Calculated properties

crystal & functional & remark & surface reaction energy ΔE, each adsorbate in its own cell [eV] \\
\hline
the reaction SiClI* → SiI* + Cl* on Si-terminated C54-TiSi2(111) & r2SCAN+rVV10//rev-vdW-DF2 & not checked against measurements & 0.12 \\